With PBE, we obtain for Mg2Zn2SnSiO8 in Imm2 a computed band gap of 1.8 eV. With PBE+D3(BJ), we obtain for an isolated sheet of Hf<sub>2</sub>TiSnS<sub>8</sub> in P2/m, monoclinic (2 monolayers) a computed band gap of 0.4 eV. With HSE03, we obtain for the (11-20) surface of ordered HgSe<sub>0.5</sub>Te<sub>0.5</sub> in R3m, rhombohedral (d<sub>slab</sub> = 6.9 Å) a computed band gap of 1.2 eV. With HSE06@PBE, we obtain for the (010) surface of ordered In<sub>0.5</sub>Al<sub>0.5</sub>P in Cm, monoclinic (d<sub>slab</sub> = 6.0 Å) a computed band gap of 1.9 eV. Experimentally, In0.5Al0.5P (alloy, F-43m) has a smallest direct gap of 2.61 eV (film, 6e+17 carriers per cm³, p-type cladding layer in laser structure, photoreflectance). With RPBE, we obtain for Zr<sub>4</sub>CoAu in I422, tetragonal a computed band gap of 0.0 eV. With PBEsol, we obtain for Sn2GeC in P-4m2 a computed band gap of 0.0 eV. With HSEsol, we obtain for MoO3-II in P21/m a computed band gap of 3.2 eV. As measured, MoO3 (Pnma) has a band gap of 2.9 eV. With PBEsol, we obtain for Nb6C2N in P312 a computed band gap of 0.0 eV.